DFT results

Compound & Symmetry & Case & experiment & Method & Remark & Surface formation energy [J m-2] \\
\hline
intermetallic FeCoNi & Imm2, #44 & (010) surface plane, 5.2-Å-thick slab & - & PET-OMat-S (machine-learned potential) & - & 2.50 \\
intermetallic Sc$_3$Cd & P6$_3$/mmc, #194 & (0001) surface plane, 15.6-Å-thick slab & - & WC & doubtful: it includes the strain energy of another functional's geometry & 1.30 \\
intermetallic PdAu & P-6m2, #187 & (11-20) surface plane, 8.4-Å-thick slab & - & DFT (PBEsol) & - & 1.62 \\
rutile tin dioxide & P4$_2$/mnm, #136 & (100) surface plane, 4.8-Å-thick slab & - & PET-OMat-S+D3(BJ) (machine-learned potential) & - & 1.39 \\
hafnium tin sulfide (HfSnS$_4$) & I4$_1$/a, #88 & (110) surface plane, 8.8-Å-thick slab & - & DFT (PBE) & - & 0.18 \\
α-PbO2-type germanium dioxide & Pbcn, #60 & (100) surface plane, 4.3-Å-thick slab & - & MACE-MPA-0+D3(BJ) (machine-learned potential) & - & 1.59 \\
full-Heusler Co$_2$MnSi & - & (110) surface plane, 5.8-Å-thick slab & - & DFT (PBE) & doubtful: it includes the strain energy of another functional's geometry & 2.31 \\
intermetallic Rh$_2$CdSn & Fm-3m, #225 & (110) surface plane, 9.0-Å-thick slab & - & DFT (PBEsol) & - & 1.23 \\
intermetallic TaW$_2$ & Fmmm, #69 & (001) surface plane, 6.7-Å-thick slab & - & DFT (PBEsol) & - & 3.61 \\
beta-gallium oxide & - & (100) surface plane, 17.9-Å-thick slab & - & DFT-LDA & doubtful: it includes the strain energy of another functional's geometry & 0.88 \\
alpha-alane (aluminum hydride) & - & (11-20) surface plane, 11.2-Å-thick slab & - & revPBE+D3(BJ) & doubtful: it includes the strain energy of another functional's geometry & 0.85 \\
demicheleite-(I) (bismuth sulfoiodide) & - & (010) surface plane, 8.3-Å-thick slab & - & DFT (PBEsol) & - & 0.32 \\
TiVO4 & Cmmm & (010) surface, 13.2 Å film & - & DFT (PBE) & - & 0.22 \\
elpasolite dipotassium sodium hexafluoroaluminate & - & (110) surface plane, 11.5-Å-thick slab & - & SevenNet-l3i5 (machine-learned potential) & - & 0.49 \\
Rh2O3(II)-type indium oxide & - & (100) surface plane, 16.0-Å-thick slab & - & DFT (PBE) & doubtful: it includes the strain energy of another functional's geometry & 1.03 \\
EuCd2As2 & P-3m1 & (0001) surface, 21.3 Å film & - & MACE-MPA-0 (machine-learned potential) & - & 0.46 \\
intermetallic Co$_2$Cu$_2$Al & I4/mmm, #139 & (001) surface plane, 21.9-Å-thick slab & - & DFT (PBE) & - & 1.52 \\
Co3Al8 & C2/m & (100) surface, 8.1 Å film & - & DFT (r2SCAN) & doubtful: it includes the strain energy of another functional's geometry & 1.17 \\
bcc Fe & Im-3m & (001) surface, 18.4 Å film & Fe (Im-3m): mean surface energy 2.1 J/m² (generally measured just below the melting point) & DFT-LDA & doubtful: it includes the strain energy of another functional's geometry & 3.54 \\
gallium germanide (Ga$_3$Ge$_2$) & R-3m, #166 & (10-11) surface plane, 5.3-Å-thick slab & - & DFT (PBE) & - & 0.31 \\
alpha-chromium & - & (111) surface plane, 6.5-Å-thick slab & Cr (Im-3m): mean surface energy 2.3 J/m² (at the melting point) & DFT (r2SCAN) & - & 3.84 \\
intermetallic CoNi$_2$ & C2/m, #12 & (100) surface plane, 12.0-Å-thick slab & - & PET-OMat-S (machine-learned potential) & - & 2.16 \\
rock salt indium nitride & - & (001) surface plane, 11.8-Å-thick slab & - & PET-OMAD-S (machine-learned potential) & - & 0.84 \\
TaPO$_5$ & P4/nmm, #129 & (100) surface plane, 6.5-Å-thick slab & - & PET-MAD-S 1.6 (machine-learned potential) & - & 1.29 \\
iron diantimonide & Pnnm, #58 & (001) surface plane, 6.2-Å-thick slab & - & PW91 & doubtful: it includes the strain energy of another functional's geometry & 1.12 \\
beta-brass (CuZn) & - & (110) surface plane, 12.3-Å-thick slab & - & optB88-vdW & - & 1.61 \\
gallium aluminum arsenide (Ga$_2$AlAs$_3$) & I-4m2, #119 & (100) surface plane, 4.1-Å-thick slab & - & DFT (PBE) & - & 0.49 \\
ThCu2Si2 & I4/mmm & (100) surface, 8.2 Å film & - & WC & doubtful: it includes the strain energy of another functional's geometry & 1.81 \\
MoSnSi & P3212 & (0001) surface, 11.7 Å film & - & DFT (r2SCAN) & - & 1.27 \\
cubic sodium bismuthide & - & (110) surface plane, 16.1-Å-thick slab & - & DFT (r2SCAN) & - & 0.38 \\
S phase (MgCuAl$_2$) & - & (001) surface plane, 7.0-Å-thick slab & - & BLYP & doubtful: it includes the strain energy of another functional's geometry & 1.03 \\
L12 Ni$_3$Mn & Pm-3m, #221 & (111) surface plane, 8.1-Å-thick slab & - & revPBE & doubtful: it includes the strain energy of another functional's geometry & 1.86 \\